Simulation summary

compound	symmetry	method	splitting of the top two valence bands [eV]
Ga3AlSb4	P-43m	r2SCAN+rVV10	0.00